MoSe3TeW (P3m1, #156), arsenic dopant on a selenium site (site 4 of 6), 1-in-18 replacement / rev-vdW-DF2 (remark: doubtful: it includes the strain energy of another functional's geometry) / substitution energy: 1.4 eV
Sc3InGa2N6 (P3m1), O substituting for N (site 5 of 6), 1 in 24 / MACE-MPA-0 (machine-learned potential) / substitution energy: -2.8 eV
GaAl5N6 (gallium aluminum nitride) (P31m, #157), lead dopant on an aluminum site (site 1 of 2), 1-in-15 replacement / DFT-PBEsol (remark: doubtful: it includes the strain energy of another functional's geometry) / substitution energy: 6.5 eV
α-Si3N4 (P31c), O substituting for N (site 3 of 4), 1 in 16 / DFT-PBE / substitution energy: 0.8 eV
ZrN (zirconium nitride) (P63/mmc, #194), bismuth dopant on a zirconium site, 1-in-18 replacement / PET-OMAD-S (machine-learned potential) / substitution energy: 6.8 eV
Al3Ga3PSb5 (P3m1, #156), zinc dopant on an aluminum site (site 2 of 3), 1-in-9 replacement / MACE-MPA-0 (machine-learned potential) / substitution energy: 0.2 eV
MgSiN2 (magnesium silicon nitride) (R-3m, #166), indium dopant on a magnesium site, 1-in-7 replacement / PET-OMat-S (machine-learned potential) / substitution energy: 4.9 eV
Ga3In3Se2Te4 (Cm, #8), arsenic dopant on a tellurium site (site 2 of 4), 1-in-12 replacement / r2SCAN+rVV10 (remark: doubtful: it includes the strain energy of another functional's geometry) / substitution energy: 1.1 eV